Q: What does transition-state theory on RPBE with r2SCAN+rVV10's prefactor give for a lone Cu adatom on the Ti-alloyed Al(111) surface, with Ti in 25% of top-layer sites (remark: not checked against measurements; the adatom is metastable, as it's lower once it enters or rearranges the surface; the added element's arrangement is assumed; only a scale, as the barrier is under 3 kT)?
A: The surface-diffusion hop rate per path, lowest-barrier direction, 400 °C is 9e+10 s⁻¹.

Task: estimate the HSE06 ΔSCF on r2SCAN+rVV10 geometries result for a Cl atom (bonded to Cl) of intact adsorbed Cl2 on bare GaAs(110) surface (0.74 nm⁻² coverage) (remark: its lab check passed, but had no case like this; at best metastable, as a reacted form is lower; less sure, as electrons probably drifted into a level that the hole pulls down).
Answer: Cl 2p3/2 core ionization energy (relative to the vacuum level of the surface with no adsorbate, calibrated using one experimental peak) 201.54 eV

Task: estimate the rev-vdW-DF2 result for the reaction MoCp2Cl2* → Mo(cyclo[CCHCHCHCH])CpCl2* + H* on Mo(110) precovered with 6.8 Cl per nm² (1.75 nm² surface supercell) (remark: this method missed its lab check on clean surfaces' barriers; it binds differently on the clean surface).
Answer: E_TS(covered) − E_TS(clean), both relative to the gas phase 1.68 eV

Q: What does r2SCAN+rVV10 give for a neutral C atom on Si's site in clean Si(001)-2×1, strained by +3.0% in its plane (2.51 nm² surface cell) (remark: this method missed its lab check; a bare dimer is flat rather than buckled in some state; on this stretched face a flat dimer may be lower)?
A: The segregation energy from the ninth atomic layer to the top atomic layer (negative if favourable) is -1.24 eV, the segregation energy from the ninth atomic layer to the second atomic layer, negative if favorable is -0.61 eV, the E_seg (9th → 3rd atomic layer, between the dimer rows), negative when favorable is 0.32 eV, the segregation energy, ninth to third atomic layer beneath a dimer row, negative values favorable is -0.82 eV, the ΔE_seg, 9th-to-4th-layer inter-row site, negative = favorable is 0.27 eV and the energy to move the atom from the ninth to the fourth atomic layer below a dimer row, negative if favourable is -0.94 eV.

Task: estimate the optB88-vdW on rev-vdW-DF2 geometries result for an ordered monolayer of the aminosilane C10H17NSi (O-H* + R-SiMe2(NMe2) → O-SiMe2R* + HNMe2, R = phenyl) on α-quartz SiO2(10-10) with 7.6 vicinal silanols per nm² (coverage 2.55 molecules nm⁻², 2 per surface cell) (remark: not checked against measurements).
Answer: reaction energy per molecule relative to the uncoated surface and gas-phase molecules (negative = favorable) -1.07 eV

Task: estimate the ωB97M-V//ωB97X-D3(BJ) (ωB97X-V for some structures) result for the gas-phase ligand exchange MoF5 + SiH(CH3)3 → MoHF4 + SiF(CH3)3.
Answer: Eckart tunnelling factor κ at 100 °C for the highest TS 1, Eckart tunnelling factor κ at 200 °C for the highest TS 1, Eckart tunnelling factor κ at 300 °C for the highest TS 1 and Eckart tunnelling factor κ at 400 °C for the highest TS 1

Q: What does HSE give for Pt_Si in zinc-blende SiGe [F-43m] (an ordered alloy, charge +1, spin 1/2, about C3v symmetry, nucleus: Ge with 3 Si at 2.39 to 2.42 Å and 1 Pt at 2.43 Å, 2.43 Å from the atom with the most spin, mean of 3 alike) (remark: sensitive to the k-mesh; rough, as it's sensitive to the k-mesh; the isotropic part lacks core polarization)?
A: The smallest-magnitude principal value of the ⁷³Ge hyperfine tensor is 0.09 MHz, the ⁷³Ge A-tensor principal component (second largest in magnitude) is -0.47 MHz and the ⁷³Ge A-tensor eigenvalue of largest magnitude is -5.67 MHz.

Task: estimate the r2SCAN+rVV10 result for a Cl atom (in Cl2Si; bonded to Si) of reacted SiHCl3 (split into Cl2Si (on Rh), H (on Rh) and Cl (on Rh)) on bare Rh(111) (coverage 1.01 per nm²) (remark: other products may be lower).
Answer: interatomic distance between bonded Cl and Si atoms 2.05 angstrom and perpendicular height above the outermost heavy atom of the adsorbate-free substrate 3.6 angstrom

Task: estimate the optB86b-vdW on r2SCAN geometries result for Ca_Al in PtAl2 [Fm-3m] (Δμ_i ≤ 0 and vacancy E_f ≥ 0 as the only bounds on the rich limits, no limits from other compounds) (remark: not checked against measurements).
Answer: Ca impurity formation energy in the Pt-rich limit, referenced to bulk Ca -0.35 eV and Ca impurity formation energy in the Al-rich limit, referenced to bulk Ca 0.98 eV

Q: What does r2SCAN+rVV10 give for an antiparallel bilayer of CdI2-type ZnBr2 on GaSe midway between AbbA BaC and AbbA CbA stacking (stacking notation starts at the bottom, capitals mark anions, common in-plane lattice imposed on the layers) (remark: not checked against measurements)?
A: The ΔE vs. AbbA BaC stacking is 12.42 meV per unit cell, the interlayer distance between facing atomic planes is 3.419 angstrom and the potential step (top vacuum minus bottom vacuum) is 66.8 mV.

Task: estimate the r²SCAN result for SiGe (F-43m) with Zn replacing 1.56% of the Ge atoms (3.7×10²⁰ cm⁻³) (ordered-alloy model without spin-orbit coupling, periodic arrangement of neutral dopant atoms, undoped bulk r2SCAN cell dimensions) (remark: the same calculation in HSE06 missed its lab check; the mass is rough, as the band is strongly mixed).
Answer: optical effective mass of holes m*_opt 0.354 m_0 and unscreened plasma frequency 1.69 eV

Task: estimate the r2SCAN+rVV10 result for the reaction S-S + CH3OH → S-OCH3 + H-S of one molecule with one S-S bond in amorphous GeS2 (at one 2.05 Å bond picked as typical, with the attacked S bonded to 1 S and 1 Ge, and the leaving S to 1 S and 1 Ge at an angle of 101° to the bond) (remark: a learned potential made the glass).
Answer: ZPVE contribution to the reactant-complex energy (w.r.t. the infinitely separated molecule and glass) 0.06 eV and change in zero-point energy on reaction (from the free molecule and the empty glass) -0.03 eV

Task: estimate the HSE06-D3(BJ)//r2SCAN+rVV10 with a ωB97M-V cluster correction result for the etch step (*Ge)Ge(OH)3 + HF(g) → *GeH + GeF(OH)3(g) (HF breaking the last Ge-Ge back bond; once the site has reacted with 2 H2O) on H-terminated Ge(111) (one H per surface Ge atom) (1.25 nm² supercell) (remark: r2SCAN+rVV10 missed its lab check on barriers).
Answer: E(TS) − E(adsorbed reactants) 2.18 eV and E_TS (relative to separated reactants) 1.68 eV

Q: What does HSE06 on r2SCAN geometries give for a Zn atom (bonded to 4 O; 3.64 Å from the defect) at an O vacancy with one H 3.4 Å away (charge -1; as H on metal; the missing O was bonded to 1 In, 1 Ga and 2 Zn; the metals nearest to the vacant site are In at 1.4 Å, In at 2.1 Å, In at 2.1 Å, Zn at 3.0 Å and Ga at 3.4 Å) in a-In–Ga–Zn–O with cation ratio In:Ga:Zn = 4:2:3 (remark: such values missed their lab check; a learned potential made the glass; metals trap two of the electrons, and in HSE06 such forms are almost never as stable as charge +1; the sign means little, as η is near 1)?
A: The electric quadrupole interaction constant C_Q(⁶⁷Zn) is 24.0 MHz.

Task: estimate the LDA result for the Ruddlesden-Popper phase Sr5Ti4O13 with 4 Pb substituted for Sr in a cell of 2 formula units (lowest-energy ordering found, stress-free, space group P-1, RP reference cell with a ≤ b) (remark: the same calculation in r2SCAN+rVV10 missed its lab check).
Answer: frequency of the a-polarised soft phonon 93 cm⁻¹, frequency of the soft mode polarized along b 59 cm⁻¹, polar soft-mode frequency ω_SM along c 49 cm⁻¹, soft-mode fraction of the ionic dielectric constant along a 0.26, fraction of the b-axis ionic permittivity due to the soft mode 0.15 and soft-mode share of the c-axis lattice permittivity 0.46

Task: estimate the PBEsol on HSE06 geometries result for S_N-Li_Ga in wurtzite GaN [P63mc] (charge 0, spin 1/2, about Cs symmetry, nucleus: Ga with 4 N at 1.93 to 1.94 Å, 1.94 Å from the atom with the most spin, mean of 2 alike) (remark: the isotropic part lacks core polarization).
Answer: isotropic hf interaction constant a of ⁶⁹Ga -71.6 MHz and anisotropic part (A∥ − a_iso)/2 of the ⁶⁹Ga hyperfine interaction 1.92 MHz

Task: estimate the LAK on r2SCAN geometries result for a hydroxyl's O at interstitial H (charge -1; with two electrons trapped on metals) in indium gallium oxide (amorphous, 1 In per 5 Ga) (remark: such values missed their lab check; a learned potential made the glass; some sites may ionize in a larger cell; some sites aren't minima in HSE06; most sites include a lasting rearrangement of the glass; most sites are probably less stable than at charge +1).
Answer: mean absolute ¹⁷O NQCC (C_Q) of 33 oxygen sites 6.17 MHz, 33-site minimum of the magnitude of C_Q = eQV_zz/h for O-17 4.32 MHz, largest absolute ¹⁷O NQCC (C_Q) of 33 oxygen sites 7.52 MHz, SD (1σ) of abs(C_Q) for ¹⁷O over 33 sites 0.79 MHz, ¹⁷O NQCC magnitude abs(C_Q), averaged over the 11 sites where it is bonded to 2 Ga 6.19 MHz and ¹⁷O NQCC magnitude abs(C_Q), averaged over the 4 sites where it is bonded to 3 Ga 6.03 MHz

Task: estimate the r2SCAN+rVV10//rev-vdW-DF2 result for SiH3CH3 adsorbed on CsCl-type RuSi(110), Ru/Si termination, O precoverage 13.4 nm⁻² (0.97 nm² surface supercell) (remark: the same calculation in rev-vdW-DF2 missed its lab check on clean surfaces; the surface itself rearranges; the layer rearranges into a lower form than its reference; it may split as it lands; may include a further rebuilding of the surface; it binds differently on the clean surface).
Answer: adsorption energy relative to that on the clean surface (positive = destabilized) 1.53 eV

Task: estimate the DD-PBE0 on HSE06 geometries result for Li_i-Zn_Ga in beta-Ga2O3 (charge +2, spin 1, on the Ga site with 4 O at a mean 1.84 Å, about Cs symmetry, nucleus: Ga with 4 O at 1.82 to 1.86 Å, 3.25 Å from the atom with the most spin, mean of 2 alike) (remark: the isotropic part lacks core polarization).
Answer: isotropic hf interaction constant a of ⁶⁹Ga -10.0 MHz and anisotropic part (A∥ − a_iso)/2 of the ⁶⁹Ga hyperfine interaction 0.25 MHz

Task: estimate the RPBE//r2SCAN+rVV10 result for the etch step (*N)3SiF + HF(g) + HF(g) → (*N)2SiF2 + *NH + HF(g) (HF breaking the Si-N back bond, with a second HF as the proton's relay) on amorphous Si3N4 with 4.3 NH2 and 4.3 NH per nm² (at the Si that starts bonded to F at 1.61, N at 1.74, N at 1.74 and N at 1.75 Å, whose 1.74 Å bond breaks, 1.16 nm² cell) (remark: r2SCAN+rVV10 missed its lab check on barriers; a barrierless path may exist; a higher saddle may lie on the way; a lower path may exist; its edge-sharing tetrahedra may be unusually reactive; one patch of a glass that a learned potential made; one site of one small amorphous model; the surface is metastable, as it has a lower form).
Answer: E_TS (relative to separated reactants) 1.16 eV and E_a,rev (from adsorbed products) 1.88 eV

Q: What does B2GP-PLYP-D3(BJ)//ωB97X-D3(BJ) give for cleavage of the Cr(CO)5–H2O bond in gas-phase Cr(CO)5(OH2) (remark: not checked against measurements)?
A: The dissociation energy at 0 K is 0.87 eV.

Q: What does ωB97X-D3(BJ) give for gaseous WO2F2?
A: The μ is 1.66 D.

Task: estimate the RPBE + defect scattering theory result for interstitial H next to a vacancy of Ti in Al3Ti [I4/mmm] (D022 structure) (remark: not checked against measurements).
Answer: Δρ_0,avg/c in the dilute limit 39.8 μΩ cm per at.%

Q: What does r²SCAN give for an O vacancy close to the interface between SiO2 and 4H-SiC(11-20) (5.0 Å into the amorphous SiO2 from interface 1, total charge 0, reaction: Si-Si + H2 → Si-H + H-Si) (remark: one path at one site in one model; not checked against measurements)?
A: The energy of the reaction-path starting point relative to the neutral site and H2 at infinite separation is 0.12 eV, the transition-state energy relative to the isolated neutral site and gas-phase H2 is 2.01 eV and the relative energy of the final state (zero: separated neutral site and H2 gas molecule) is -0.98 eV.